Calculated properties

| Compound | System | Method | Remark | Quadrupole coupling C_Q of ¹¹⁵In [MHz] |
|---|---|---|---|---|
| a-InGaZnO (In:Ga:Zn = 1:3:2) | In atom (bonded to 5 O; to 6 O without the defect; 2.46 Å from the defect) at an O vacancy (charge 0; the missing O was bonded to 3 In and 1 Ga; nearest metals Ga at 1.7 Å, In at 2.2 Å, In at 2.5 Å, In at 2.6 Å and Zn at 3.1 Å) | HSE06 on r2SCAN geometries | such values missed their lab check, which had only other elements; a learned potential made the glass | 196 |